Simulation summary

ω-B2W, (10-12) facet, slab: large by learned potential, on a structure that it relaxed and DFT didn't => H2O adsorption energy from a machine learning potential (structure relaxed with that potential, not DFT) -0.99 eV, NH3 adsorption energy from a machine learning potential (structure relaxed with that potential, not DFT) -1.53 eV, H2O adsorption energy minus NH3 adsorption energy from a machine learning potential on its own optimised structure without DFT reoptimisation 0.54 eV